At the DFT (r2SCAN) level, the $\mathrm{F_{O}}$-$\mathrm{Vac_{O}}$ associate in low quartz (SiO$_2$) (charge +1, atom: Si with 2 O at 1.59 to 1.60 Å, 1 F at 1.83 Å and 1 Si at 2.43 Å, 1.1 Å from the defect) shows a Bader charge of Si (ground state) of 2.06 e and a change in the Bader charge of Si (from the perfect crystal) of -1.17 e.

According to r2SCAN on r2SCAN+rVV10 geometries, a surface Si atom (bonded to H and 3 Si, and to Al of the adsorbate; 0.4 Å below the adsorbate-free surface's top heavy atom) beside intact adsorbed AlHMe2 on pristine p(2×2)-reconstructed Si(100) with buckled dimers (coverage 0.85 per nm²) (remark: at best metastable, as a reacted form is lower) has a Bader charge of Si (ground state) of 0.26 e and a Bader charge of Si (with the core hole, counting its charge) of -0.63 e.